Q: What does PBEsol on r²SCAN+rVV10 geometries give for a t-ZrO$_{2}$ (110) slab in vacuum (P42/nmc, 2 cation layers) (clean slab with symmetry constraints, indexed to a 3.6 × 3.6 × 5.2 Å bulk cell) (remark: not checked against measurements)?
A: The bulk energy difference ΔE, parent phase minus monoclinic (P21/c) phase is 78.7 meV per cation.

Q: What does LAK on r²SCAN geometries give for an O atom (bonded to 1 In, 1 Ga and 1 Zn at 1.84 to 2.08 Å) in amorphous InGaZnO$_{4}$ (a-InGaZnO$_{4}$) (defect-free, melt-quenched sample 8) (remark: such values missed their lab check; a learned potential made the glass)?
A: The ¹⁷O quadrupolar coupling constant C_Q is 5.03 MHz.

Q: What does harmonic transition-state theory on RPBE//rev-vdW-DF2 give for the reaction CH4* → CH3* + H* on Al-terminated RuAl(100) precovered with 5.6 CH3 per nm² (1.07 nm² cell) (remark: the layer rearranges into a higher form than its reference, and a lower one may exist)?
A: The base-10 logarithm of the per-site reverse rate constant in s⁻¹ at 300 °C and unit coverages is 3.3.

Task: estimate the DFT-PBEsol result for the band of the rock of CH3 bonded to N (mixed with the bend of CH bonded to two C and Hf; the 3rd highest in wavenumber of 3 such; 4 modes per cell) at the reacting site after the step O-H* + HfCp(NMe2)3 → O-Hf(C5H5)(NMe2)2* + HNMe2 on α-cristobalite SiO$_{2}$(101) slab bearing 4.9 single silanols (≡Si-OH) per square nanometer of surface (1.6 nm² surface cell) (remark: such values missed their lab check in r2SCAN+rVV10; the product may have lower forms).
Answer: mean harmonic wavenumber weighted by IR intensity 1038 cm-1

Q: What does r²SCAN ΔSCF on r²SCAN+rVV10 geometries give for a Cl atom (bonded to Si) of intact adsorbed SiH2Cl2 on amorphous Si$_{3}$N$_{4}$ bearing 4.3 NH$_{2}$ groups and 4.3 NH groups per square nanometer (coverage 0.86 × 10¹⁴ cm⁻²) (remark: its lab check passed, but had no case like this; one small patch, and a learned potential made the glass; the surface is metastable, as it has a lower form)?
A: The Cl 2p3/2 BE (vs. E$_{vac}$ of the adsorbate-free surface, one-point calibration to experiment) is 203.76 eV.

Q: What does r²SCAN with HSE06 band edges give for Si$_{\mathrm{i}}$ in monoclinic HfO$_{2}$ (P2$_{1}$/c) (under the most favourable growth conditions for the dopant, Δμ_Si = 0 eV relative to the elemental phase) (remark: a lower state may be missing; not checked against measurements)?
A: The formation energy in the +2 charge state with the Fermi level at the valence band maximum is -3.58 eV, the formation energy in the +1 charge state with the Fermi level at the valence band maximum is 1.53 eV and the formation energy in the 0 charge state with the Fermi level at the valence band maximum is 5.56 eV.

Q: What does r²SCAN+rVV10//rev-vdW-DF2 give for MeCp adsorbed on Ru(0001) (remark: the same calculation in rev-vdW-DF2 missed its lab check)?
A: The formation energy ΔE$_{f}$ with respect to gaseous CH$_{4}$ and H$_{2}$ is 4.53 eV.

Task: estimate the rev-vdW-DF2//r²SCAN+rVV10 result for Mo(C6H6)2 adsorbed on a full inhibitor layer of bis(dimethylamino)dimethylsilane (bound by SiMe2(NMe2)2 → SiC4H12N* + C2H6N*; 1.3 per nm²), less one molecule per cell, on bare W(110) surface (surface cell area 1.48 nm²) (remark: not checked against measurements; a structure isn't fully relaxed).
Answer: molecular adsorption energy (negative if bound) -3.49 eV

Task: estimate the rev-vdW-DF2 result for HCl on N/Rh(111) at an N precoverage of 6.0 atoms/nm² (supercell area of 1.01 nm²) (remark: this method missed its lab check on clean surfaces; the layer has a lower arrangement that the search missed).
Answer: adsorption energy E$_{ads}$ (negative = bound) -0.54 eV and ΔΔE_ads vs. clean surface (positive = weaker binding) -0.22 eV

Task: estimate the HSE06 on r²SCAN geometries result for a Zn atom (neighbours O at 1.93, 1.94, 2.11 and 2.17 Å; H at 2.05 Å; nearest metal Zn at 2.87 Å; 2.05 Å from the defect) at interstitial H (charge 0; as H on metal; nearest metals Zn at 1.7 Å, Zn at 1.8 Å, Zn at 2.1 Å, Zn at 3.5 Å and Ga at 3.5 Å) in a-InGaZnO (In:Ga:Zn = 2:1:3) (remark: a learned potential made the glass; the structure isn't a minimum in HSE06; this form is never the stable one in HSE06).
Answer: s contribution to the local spin moment in the PAW sphere -0.004 electrons, α minus β p-electron population in the atom's PAW sphere 0.001 electrons and n$_{d}$↑ − n$_{d}$↓ in the atom's PAW sphere 0.018 electrons

Q: What does PBE0-D3(BJ) give for the gas-phase reaction TaI5 + SiH4 → TaHI4 + SiH3I (remark: not checked against measurements)?
A: The H$_{TS}$ − ΣH(separated reactants) at 298 K, one step is 52.3 kJ/mol and the activation entropy at 298 K and 1 bar for a single step, relative to separated reactants is -140 J/(mol K).

Task: estimate the DFT-HSE06 result for H interstitial in amorphous In-Ga-Zn-O (In:Ga:Zn = 4:1:1) (mean over samples) (remark: a learned potential made the glass; the activation energy is too high, to judge by measurements).
Answer: migration energy for long-range transport measured from the global-minimum site, charge state +1 1.41 eV

Q: What does B2GP-PLYP-D3(BJ)//ωB97X-D3(BJ) give for the gas-phase dissociative electron attachment e⁻ + SiH3Ph → SiH2Ph⁻ + H (remark: not checked against measurements)?
A: The thermochemical threshold E$_{th}$(0 K) is 2.37 eV.

Q: What does r²SCAN+rVV10//rev-vdW-DF2 give for the elementary step *Al(CH$_{3}$CH(CH$_{2}$)CH$_{3}$)(Me-amd) → *Al(Me-amd) + *CH$_{3}$CH(CH$_{2}$)CH$_{3}$ over Al/Co-terminated CoAl(110) (Me-amd: N,N'-dimethylacetamidinate) (remark: this method puts whole depositions too far uphill; the slab's lower magnetic state isn't used)?
A: The reaction energy with each species adsorbed separately is -0.29 eV.

Q: What does ωB97M-V//r²SCAN+rVV10 give for the reaction GaH(g) + NH2* → NH(GaH2)* (insertion in a surface bond) at a surface Ga atom on otherwise H-covered GaN(0001) (H on three top atoms in four, a neighbouring Ga bears H, 1.05 nm² cell) (remark: not checked against measurements; the surface rearranged as it relaxed)?
A: The binding energy before reaction (negative if bound) is -2.84 eV and the reaction energy relative to the separated reactants is -1.90 eV.

Task: estimate the PBEsol ΔSCF on r²SCAN+rVV10 geometries result for a C atom (in a molecule with no bond to the surface; bonded to 3 H and Si; C-Si 1.84 Å) of intact adsorbed SiMe3Cl on amorphous Al2O3 with 7.2 OH per nm² (coverage 0.90 per nm²) (remark: not checked against measurements; one small patch, and a learned potential made the glass; the surface is metastable, as it has a lower form; at best metastable, as a reacted form is lower).
Answer: C 1s core-level shift with respect to C bound to 3 H and Si in gaseous trimethylchlorosilane -1.67 eV

Task: estimate the ωB97X-D3(BJ) result for the reactant complex of the gas-phase ligand exchange Ru(C2H5)Cp(CO)2 + Al(CH3)2Cl → RuCpCl(CO)2 + Al(C2H5)(CH3)2 (singlet).
Answer: r_Ru–C (bond cleaved in the reaction) 2.14 Å, MBO(Ru–C) for the bond broken during the reaction 0.89, r_Al–Cl (bond cleaved in the reaction) 2.16 Å, MBO(Al–Cl) for the bond broken during the reaction 1.00, separation of the ruthenium and chlorine atoms between which the reaction forms a bond 4.28 Å and Ru–Cl Mayer BO (bond made in the reaction) 0.00

Task: estimate the HSE06 on r²SCAN geometries result for an O atom (bonded to 1 In, 1 Ga and 1 Zn; 2.71 Å from the defect) at an O vacancy (charge 0; the missing O was bonded to 1 In, 1 Ga and 1 Zn; nearest metals Ga at 1.7 Å, In at 1.8 Å, Zn at 2.5 Å, Zn at 3.3 Å and Zn at 3.5 Å) in amorphous In-Ga-Zn oxide (In:Ga:Zn = 1:3:6) (remark: such values missed their lab check; a learned potential made the glass).
Answer: ¹⁷O quadrupolar coupling constant C_Q 4.03 MHz

Q: What does DFT-r2SCAN give for a Ga atom (bonded to 4 O and 1 H; to 5 O without the defect; 1.92 Å from the defect) at an O vacancy holding one H (charge +1; as H on metal; the missing O was bonded to 4 Ga; nearest metals Ga at 1.8 Å, Ga at 2.1 Å, Ga at 2.2 Å, Ga at 2.3 Å and Ga at 3.4 Å) in amorphous Ga$_{2}$O$_{3}$ (a-Ga$_{2}$O$_{3}$) (remark: such values missed their lab check; a learned potential made the glass)?
A: The C_Q(⁷¹Ga) is 14.7 MHz and the quadrupolar asymmetry is 0.54.

Task: estimate the rev-vdW-DF2 result for CH$_{3}$NH* → CH$_{2}$NH* + H* on Cu(111) (remark: this method missed its lab check).
Answer: barrier height from the adsorbed reactant to the transition state 1.11 eV

Q: What does transition-state theory on PBEsol with r²SCAN+rVV10's prefactor give for a single C adatom on the Ag(111) surface (remark: the same calculation in r2SCAN+rVV10 missed its lab check on barriers)?
A: The hopping rate per path in the easiest direction at 25 °C is 5.2e+09 s⁻¹, the hopping rate per path in the easiest direction at 100 °C is 2.3e+10 s⁻¹, the hopping rate per path in the easiest direction at 250 °C is 1.3e+11 s⁻¹ and the hopping rate per path in the easiest direction at 400 °C is 3.4e+11 s⁻¹.

Task: estimate the PBE0-D3(BJ)//ωB97X-D3(BJ) result for the gas-phase ion-pair formation e⁻ + AlH2(SMe) → AlH2⁺ + SMe⁻ + e⁻ (remark: not checked against measurements).
Answer: thermochemical threshold E$_{th}$(0 K) 9.28 eV

Task: estimate the DFT-r2SCAN result for cubic rocksalt (B1) Al$_{0.75}$Sc$_{0.25}$N doped with zirconium on 6.25% of the cation sites, charge-balanced by vacancies on 2.08% of the cation sites (zero stress, one Al$_{32}$Sc$_{12}$Zr$_{3}$N$_{48}$ special quasirandom structure (SQS)) (remark: not checked against measurements).
Answer: lattice constant a 4.224 Å

Task: estimate the CCSD(T) with measured sublimation enthalpies result for the reaction Ir(acac)(CO)2(g) → Ir(s) + 3/2 C2H4(g) + 4 CO(g) + 1/2 H2(g) (acac: acetylacetonate).
Answer: ΔH_298K for the reaction 3.19 eV